First-principles data

Ba2Mg2Sb2O (I4/mmm) / ωB97X / theoretical E_gap: 4.43 eV
MgZrCoIn (P42/mmc) / PBEsol+DMFT / highest long-lived on-site d-electron moment in the paramagnetic (PM) phase: 0.350 μ_B / largest instantaneous d-shell moment m_inst: 1.519 μ_B / quasiparticle mass renormalisation: 1.360
CoGaGe (P4/nmm), -1.2% biaxial strain in the (001) plane / rSCAN / magnetization M: 0.19 μB/atom
HfZrNiCo (F-43m) / r²SCAN / ν_VRH: 0.378 / longitudinal sound speed in the polycrystalline material: 4.631 km/s / transverse wave speed c_T in a polycrystalline solid: 2.054 km/s / Debye characteristic temperature from elastic data: 275.2 K
Cs3CuGe4 (Pmmn) / GGA-PBEsol / heat of formation: -0.21 eV/atom
GaBN2 (P-4m2, #115), -1% uniaxial strain parallel to [110] / HSE (remark: doubtful: the result may have an error that comes from the set-up or the analysis) / electron effective mass m*: 0.44 m₀
Fe2Zr2Ta3 (C2/m, #12), (001) in-plane biaxial strain of +1.2% / r²SCAN / N(E) within ~0.2 eV of E_F: 0.889 states/eV per atom / ΔE vs. the undeformed cell: 2.593 meV per atom / half-trace of the in-plane stress tensor (compression negative): 1.689 GPa
Ni3Pt2Pd3 (R3m, #160), ferromagnetic (11-20) sheets with alternating magnetization / rMS-RPBEl / magnetization M: 0.00 μB/atom
Ag4Pt5Rh (P4/mmm, #123) / GGA-PBEsol / B_0: 204 GPa
CdCa2PSb (Cmc21, #36), +1% strain along [100], no Poisson relaxation / HSE / theoretical E_gap: 1.41 eV
PdBaO3 (P63/mmc, #194) / PBEsol+U / theoretical E_gap: 1.48 eV
GaZnAu2Y4 (R-3m, #166) / r2SCAN+rVV10 / N(E) within ~0.2 eV of E_F: 0.612 states/eV per atom
Rh2CaBaO8 (C2, #5) / r²SCAN / atomic volume: 15.3 A^3/atom
Cd6S5Te (R3, #146) / GGA-PBEsol / electron effective mass m*: 0.10 m₀
Pt3Se4Te2 (Cm, #8) / HSE06+D3(BJ) (remark: doubtful: it includes the strain energy of another functional's geometry) / heat of formation: -0.45 eV/atom
Co4NbLa (F-43m, #216) / MACE-MPA-0 (machine-learned potential) / lowest optical phonon frequency at Γ (imaginary shown as negative): 94.04 cm⁻¹